Computed values

Nb on W's site beside a vacancy of Se in free-standing monolayer 2H-WSe2 by HSE06 (remark: such sites, shapes and spins missed their lab check) => total magnetic moment (spin only) in charge state -1 0.0 Bohr magnetons, nearest-neighbor Nb–Se distance in charge state -1 2.55 Å, Bader charge on Nb (q = -1) 1.39 e
electron-impact ion-pair formation from gas-phase ReO2H giving Re(O)H⁺ and O⁻ by B2GP-PLYP-D3(BJ)//ωB97X-D3(BJ) (remark: not checked against measurements; a ground state's spin is unsure) => 0 K thermochemical limit for the reaction 13.94 eV
Hf (P63/mmc), interstitial Cu by PBEsol on r²SCAN geometries (remark: not checked against measurements) => dissolution energy of Cu, referenced to bulk Cu 2.17 eV
monoclinic (P21/c) HfO2 with W on 12.5% of the cation sites and compensating vacancies on 6.25% of the cation sites, stress-free, one quasi-random Hf26W4O64 cell by r²SCAN+rVV10 => beta angle of the monoclinic unit cell 99.7 deg, V per cation 33.98 Å3
a-Al2O3 with 7.2 F/nm², reaction Al* + 3 F* + SiI4(g) → Al vacancy + AlF2I(g) + SiFI3(g) at a top Al atom (originally bonded to 2 O and 2 F), 1.11 nm² cell by HSE06-D3(BJ)//r²SCAN+rVV10 (remark: r2SCAN+rVV10 missed its lab check on which materials etch; one patch of a glass that a learned potential made; the surface is metastable, as it has a lower form) => overall reaction energy, normalized per atom removed 3.05 eV
AlN(0001) with 3/4 ML NH2 and 1/4 ML NH3 on the top-layer Al atoms, reaction N-H* + MoO2Cl2 → N-MoO2Cl* + HCl, 1.00 nm² cell, gas at 10 Pa by transition-state theory on rev-vdW-DF2//r²SCAN+rVV10 (remark: this method missed its lab check on sticking probabilities; a higher saddle may lie on the way; a lower path may exist; includes a surface proton's move; other bonds change too; the polar slab has an unscreened field; the saddle may be that of another motion) => Arrhenius activation energy at 250 °C, relative to the adsorbed state 0.68 eV, log10(k/s⁻¹) from the adsorbed state at 250 °C 6.8
Si dangling bond (backed by two Si and one O) with added OH near the interface of HfO2/SiO2 on Si(001), 0.6 Å into the Si from interface 1, the upper (001) face of Si against SiO2 by HISS (remark: one site in one model; shallow levels aren't counted; a lower structure may be missing) => stable charge q for E_V ≤ E_F ≤ E_C of Si 0.00 e
titanium aluminide (P4/mmm, No. 123), one C atom captured by the Ti monovacancy, C next to 2 Al and 3 Ti by RPBE on rescaled r²SCAN geometries (remark: not checked against measurements; run without spin, though r2SCAN would give the crystal moments; a site further from the vacancy may bind it more) => binding energy of interstitial carbon to the vacancy excluding ZPE (positive for attraction) -0.39 eV, zero-point-corrected vacancy binding energy E_bind of interstitial C (ZPE from r2SCAN, positive when binding is favorable) -0.38 eV
the gas-phase dissociation P(NH2)2 → P(NH2) + NH2 by ωB97M-V//ωB97X-D3(BJ) (remark: not checked against measurements; a ground state's spin is unsure) => BDE at 0 K 3.39 eV
the aqueous cleavage of the Ta-O bond of TaO(OH)2-OTaO(OH)2 (a cluster model of Ta2O5) by H3PO4, 3 further explicit waters, etchant at 1 mol/L, a path on which the metal first binds the new group by ωB97M-V/SMD//B3LYP-D4 (remark: this method missed its lab check; includes the metal's uptake of water; the metal may hold too few waters; forms with a further bridge, which can be much lower, were left out) => E_el(reactant complex) − E_el(separated reactants) -165.4 kJ mol⁻¹, electronic energy of the Ta–O bond-forming first transition state with respect to the separated reactants -142.1 kJ mol⁻¹, electronic energy ΔE of intermediate 1 (bond unbroken, new ligand other than H₂O on the metal centre) with respect to the free reactants -194.5 kJ mol⁻¹, second-step (2 H transfers) transition-state electronic energy relative to the reactants at infinite separation -143.7 kJ mol⁻¹, ΔE_elec (separated reactants → Int2, bond intact, new metal-bound group other than H2O) -186.9 kJ mol⁻¹, electronic energy change from the separated reactants to transition state 3 (Ta-O bond dissociation) -157.3 kJ mol⁻¹
gaseous IrF(CO)3, name: tricarbonylfluoroiridium by binary-encounter-Bethe (BEB) theory on Hartree-Fock orbitals with an ωB97M-V threshold (remark: not checked against measurements; Hartree-Fock's electronic state may differ from DFT's) => Maxwellian-averaged ionization rate coefficient at an electron temperature of 2 eV 2.5e-16 m³/s, Maxwellian-averaged ionization rate coefficient at an electron temperature of 3 eV 1.9e-15 m³/s, Maxwellian-averaged ionization rate coefficient at an electron temperature of 5 eV 1.3e-14 m³/s, Maxwellian-averaged ionization rate coefficient at an electron temperature of 10 eV 7.4e-14 m³/s
a (110) superlattice of rutile TiO2 and SnO2, 2 and 2 cation planes in turn, stress-free, space group P-1, the ideal rutile cell's axes a ≤ b by PBEsol on r²SCAN+rVV10 geometries (remark: this method missed its lab check) => a-axis high-frequency permittivity ε_∞ 5.26, b-axis optical permittivity 5.18, ε_∞ (E ∥ c) 6.25
O vacancy in amorphous Ga–Zn–O with a cation ratio Ga:Zn of 2:1, 168-atom sample no. 5, Fermi level at the conduction band minimum, against ½O2 by HSE06 (remark: a learned potential made the glass; not checked against measurements; corrected for the glass's own relaxation) => defect formation energy at the lowest-energy site, q = 0 2.87 eV
Co-doped polar orthorhombic Hf0.5Zr0.5O2 (Pca2₁) with Co on 6.25% of cation sites and charge-compensating vacancies on 3.12% of O sites, stress-free, one quasi-random Hf15Zr15Co2O62 cell by r²SCAN+rVV10 => V per cation 33.43 Å3, avg. polar displacement of anions vs. ideal fluorite lattice sites 0.245 Å, net spin magnetization per simulation cell (FM initial moments) 6 Bohr magnetons
(30-35) twin–matrix interface in TaN (structure type WC) by LAK + Landauer transport (remark: the same calculation in r2SCAN missed its lab check on pure metals' clean boundaries; a lower structure may exist; sensitive to the cell, as the crystal has few channels) => areal resistance 138 fΩ m², average electron reflection coefficient 75.3 %, Landauer conductance per unit area 0.005469 ×10¹⁵ S/m²
HCl* → Cl* + H* on Si-terminated tetragonal MoSi2(112) with 14.5 preadsorbed O atoms per nm², 1.24 nm² cell by optB88-vdW//rev-vdW-DF2 (remark: the same calculation in rev-vdW-DF2 missed its lab check on clean surfaces' barriers; the surface itself rearranges; the layer has a lower arrangement that the search missed; the layer rearranges into a higher form than its reference, and a lower one may exist; may include a further rebuilding of the surface) => forward barrier E_a,fwd, referenced to the adsorbed reactant 0.50 eV
D022 vanadium trialuminide, r2SCAN structure by PBEsol => product of bulk resistivity and electron mean free path for current along a, with constant mean free path 82.3 ×10⁻¹⁶ Ω m², product of bulk resistivity and electron mean free path for current along c, with constant mean free path 52.6 ×10⁻¹⁶ Ω m², resistivity scaling figure of merit ρλ (constant-λ approximation, from orientation-averaged σ) 69.3 ×10⁻¹⁶ Ω m²
reaction RhH(PF3)4(g) + 1/2 Si2H6(g) → RhSi(s) + 4 PF3(g) + 2 H2(g) by rev-vdW-DF2 (remark: this method missed its lab check, putting depositions too far uphill) => electronic contribution to the reaction energy 0.04 eV, Gibbs free energy of reaction at 200 °C and 1 bar partial pressure of each gas -3.27 eV, Gibbs free energy of reaction at 300 °C and 1 bar partial pressure of each gas -3.88 eV, Gibbs free energy of reaction at 400 °C and 1 bar partial pressure of each gas -4.50 eV
abstraction Al(C2H5)3(g) + OH(g) → Al(C2H4)(C2H5)2(g) + H2O(g) by r²SCAN-D4//ωB97X-D3(BJ) (remark: the same calculation in ωB97M-V missed its lab check on activation energies; the saddle lies below the separated products) => ΔH‡ (298 K, doublet path, vs. separated reactants) -194.4 kJ mol⁻¹
SiO2(101) (α-cristobalite) with a surface hydroxyl density of 4.9 nm⁻² in the form of single silanols, etch step (*O)3Si(OH) + HF(g) → (*O)3SiF + H2O(g) (HF replacing OH), 1.63 nm² cell by ωB97M-V//r²SCAN+rVV10 with a CCSD(T) cluster correction (remark: not checked against measurements) => E_ads before reaction (negative = bound) -0.58 eV, reaction energy from the separated reactants to the separated products -0.23 eV, reaction energy with products still adsorbed, relative to the separated reactants -0.59 eV, product desorption energy 0.36 eV
oxygen vacancy in amorphous In–Ga–Zn–O (In:Ga:Zn = 4:2:3), 168-atom sample no. 3 by HISS (remark: a learned potential made the glass; not checked against measurements; corrected for the glass's own relaxation) => CTL (+2/0) depth from the CBM, most stable site at each charge -0.03 eV
a single Mo adatom on one layer of pseudomorphic W on Ta(110) by RPBE (remark: the same calculation in r2SCAN+rVV10 missed its lab check on metal adatoms; the added element's arrangement is assumed) => adsorption energy relative to the free atom (negative = bound) -5.003 eV
an interstitial H2 molecule in amorphous In-Ga-Zn oxide (In:Ga:Zn = 1:3:6) by HSE06 (remark: a learned potential made the glass; not checked against measurements) => site-to-site standard deviation of the lowest barrier for splitting H2 into one metal-bonded hydrogen and a hydroxyl group in a single hop (sites beside voids, charge 0) 0.29 eV, standard deviation across sites next to voids of the minimum single-jump diffusion barrier of H2 (q = 0) 0.37 eV
gas-phase formation of MoO2(SiHCl2)Br and HBr from MoO2Br2 and SiH2Cl2 by silylation by transition-state theory with Eckart tunneling on PBE0-D3(BJ)//ωB97X-D3(BJ) (remark: not checked against measurements) => base-10 logarithm of the limiting high-pressure rate constant k_∞ in cm³ molecule⁻¹ s⁻¹ at 100 °C -35.4, base-10 logarithm of the limiting high-pressure rate constant k_∞ in cm³ molecule⁻¹ s⁻¹ at 200 °C -30.9, base-10 logarithm of the limiting high-pressure rate constant k_∞ in cm³ molecule⁻¹ s⁻¹ at 300 °C -28.0, base-10 logarithm of the limiting high-pressure rate constant k_∞ in cm³ molecule⁻¹ s⁻¹ at 400 °C -25.9